Al2 La1 O6 Y1 (space group No. 121) (ε_biax = -2.4% in the (001) plane) was studied in GGA-PBEsol, where its unit-cell parameter a equals 5.136 Å, its c-axis length equals 7.687 Å, its mass density equals 6.188 g/cm3, its mean nearest-neighbour distance equals 1.979 Å, its shortest La–neighbor distance in the first coordination shell equals 2.482 Å and its d_max from La to its first coordination shell equals 2.851 Å.
HfPtS4 (space group P3m1) (on the lattice of HfSnS4) was studied in LDA (VWN), where its calculated E_gap equals 0.92 eV.